Formula, Symmetry, System, Functional, Remark, Result
SrPbFeNbO₆, F-43m, -, PBEsol+U, not the ground state, largest spin moment on one atom 4.388 μB
BaNdN, P4/nmm, -, MS-B86bl, -, largest spin moment on one atom 2.804 μB
Cs₂KMoBrF₅, I4mm, -, PBEsol+SOC, -, "largest spin moment on one atom 2.485 μB; largest orbital moment on one atom, in size 0.078 μB"
VGeO₄, I-4, "-3% strain along [001], no Poisson relaxation", r2SCAN, -, "largest spin moment on one atom 0.796 μB; energy relative to the unstrained cell 2.755 meV/atom; uniaxial stress, positive in tension -1.623 GPa"